| Crystal | System | Method | Remark | ⁶⁷Zn NMR quadrupolar coupling parameter C_Q [MHz] |
|---|---|---|---|---|
| a-InGaZnO₄ | Zn atom (bonded to 4 O; 3.34 Å from the defect) at an O vacancy holding one H (charge -1; as H on metal; the missing O was bonded to 1 In, 2 Ga and 1 Zn; nearest metals Ga at 2.0 Å, Zn at 2.0 Å, Ga at 2.2 Å, In at 2.4 Å and Zn at 3.3 Å) | LAK on r²SCAN geometries | such values missed their lab check; a learned potential made the glass; it may ionize in a larger cell; metals trap two of the electrons, and in HSE06 such forms are almost never as stable as charge +1 | -21.8 |